yttrium pentaphosphide (#11), +1.6% uniaxial strain along [010], other dimensions held by MACE-MPA-0 (machine-learned potential) => energy relative to the unstrained cell 2.192 meV/atom, uniaxial stress, positive in tension 2.104 GPa
Li10N3Br (#187), +2% biaxial strain in the (0001) plane, other dimensions held by PBEsol+D3(BJ) => energy relative to the unstrained cell 3.563 meV/atom, mean in-plane stress, positive in tension 2.416 GPa
In2Al3As2Sb3 (R3m), -3% biaxial strain in the (0001) plane by DFT (r2SCAN) => energy relative to the unstrained cell 21.31 meV/atom, mean in-plane stress, positive in tension -4.081 GPa
CuSn4 (Ccce), -2% uniaxial strain along [010] by DFT (r2SCAN) (remark: doubtful) => energy relative to the unstrained cell 3.160 meV/atom
β-sodium disulfide, +3% biaxial strain in the (0001) plane, other dimensions held by DFT (PBEsol) => energy relative to the unstrained cell 7.563 meV/atom, mean in-plane stress, positive in tension 2.098 GPa
Cu2AlBSe4 (#82), +1.5% uniaxial strain along [001] by DFT (r2SCAN) => energy relative to the unstrained cell 0.972 meV/atom, uniaxial stress, positive in tension 1.101 GPa
BaZnTe2O7 (#40), -3% biaxial strain in the (001) plane by MACE-MPA-0 (machine-learned potential) => energy relative to the unstrained cell 14.39 meV/atom, mean in-plane stress, positive in tension -5.407 GPa
CdGa4P4Se (#160), +1% uniaxial strain along [0001], other dimensions held by r²SCAN+SOC => energy relative to the unstrained cell 1.129 meV/atom, uniaxial stress, positive in tension 1.664 GPa
NaAg2InCl6 (R3), -4.5% biaxial strain in the (0001) plane by WC => energy relative to the unstrained cell 13.00 meV/atom, mean in-plane stress, positive in tension -1.741 GPa
KBe2BO3F2 (#155), -0.75% biaxial strain in the (10-10) plane by DFT (r2SCAN) => energy relative to the unstrained cell 0.563 meV/atom, mean in-plane stress, positive in tension -1.045 GPa
magnesium germanium nitride (#156), -1% uniaxial strain along [0001] by DFT (r2SCAN) => energy relative to the unstrained cell 1.102 meV/atom, uniaxial stress, positive in tension -2.731 GPa
SiO2 (C2221), +2.4% shear strain between [100] and [010] by DFT (PBEsol) => energy relative to the unstrained cell 0.510 meV/atom, shear stress 0.510 GPa
Zn2TeSe (Cm), +2.4% biaxial strain in the (001) plane by MACE-MPA-0 (machine-learned potential) => energy relative to the unstrained cell 2.915 meV/atom, mean in-plane stress, positive in tension 0.590 GPa
GaAl3AsSb3 (R3m), -3% uniaxial strain along [1-100] by DFT (PBEsol) => energy relative to the unstrained cell 6.502 meV/atom, uniaxial stress, positive in tension -2.498 GPa
PbSnSSe (#10), -0.8% biaxial strain in the (010) plane by DFT (PBEsol) => energy relative to the unstrained cell 1.139 meV/atom, mean in-plane stress, positive in tension -0.888 GPa
CdAlSbSe (#160), -3% biaxial strain in the (0001) plane by MS2 => energy relative to the unstrained cell 17.77 meV/atom, mean in-plane stress, positive in tension -3.376 GPa